formula & case & method & remark & minimum Cl-Zn distance between adsorbate Cl and surface Zn [Å] \\
\hline
atomic Cl adsorbed on bare wurtzite ZnO(10-10) & surface concentration 0.75E14 cm-2 & r²SCAN+rVV10 & a self-trapped state could be lower; the gap nearly closes, so it's sensitive to the cell and method & 2.36 \\